Calculations on Mg2Mn3Fe7O16 (Pm) with r2SCAN+U yield a magnetic moment of 0.39 μB per atom.